Computed values

Within PBEsol ΔSCF on r2SCAN+rVV10 geometries, a Cl atom (bonded to Hf of the surface) of reacted SiMe2Cl2 (split into C2H6ClSi (on O) and Cl (on Hf)) on a-HfO2 (6.7 OH/nm²) (0.84 nm⁻² coverage) (remark: not checked against measurements; one small patch, and a learned potential made the glass; other products may be lower) is found to have a core-level Cl 2p3/2 binding-energy shift (relative to Cl bonded to Si in gaseous SiMe2Cl2) of -2.96 eV.